## K2TaSbO6 (P4/mmm)
r2SCAN results
remark: doubtful
hole mass (harmonic mean over directions): 1.223 m_e

## Cu4OS (P-43m), +2% uniaxial strain along [111], other dimensions held
HSE06 results
calculated band gap: 2.5 eV

## Ta2NbSi6 (No. 21), -2% equibiaxial strain in (001)
r2SCAN results
lattice constant a: 4.690 Å
lattice constant b: 8.123 Å
lattice constant c: 6.610 Å
density: 8.220 g/cm³
mean distance to the nearest neighbour: 2.569 Å
shortest distance from Si to its first shell of neighbours: 2.553 Å

## Pb2SnO4 (P42/mbc), at 2 GPa
PBE results
volume: 18 Å³/atom

## CoNiCu2 (No. 99), -2.4% equibiaxial strain in (001)
LDA results
density of states within about 0.2 eV of the Fermi level: 0.769 states/eV per atom
mean Fermi velocity: 3.396 10⁵ m/s
spin polarisation near the Fermi level: -42.86 %
largest spin moment on one atom: 1.388 μB
energy relative to the unstrained cell: 9.829 meV/atom
mean in-plane stress, positive in tension: -6.499 GPa

## LaCuOS (No. 129)
AM05 results
remark: doubtful: it includes the strain energy of another functional's geometry
energy of formation: -2.0 eV/atom

## HfSTe, two-dimensional crystal, +1.5% in-plane biaxial strain
HSE06@PBE results
calculated band gap: 0.8 eV

## CaVSi2O7 (No. 63)
PBE+U results
net moment: 0.1 μB/atom

## Y2Al3BN6 (No. 8)
r2SCAN results
density: 4.080 g/cm³
mean distance to the nearest neighbour: 1.845 Å
lattice constant a: 12.62 Å
lattice constant b: 3.249 Å
lattice constant c: 7.208 Å
β of the conventional cell: 103.1 °

## La2TiCoO6 (Fm-3m)
PBEsol results
remark: doubtful
volume: 11 Å³/atom

## HfTa2WC4 (R3m), -1% biaxial strain in the (0001) plane
r2SCAN results
strain normal to the (0001) plane: 0.656 %

## Ba3HfTi2O9 (Pmm2), +1.6% uniaxial strain along [010]
B3LYP results
calculated band gap: 3.9 eV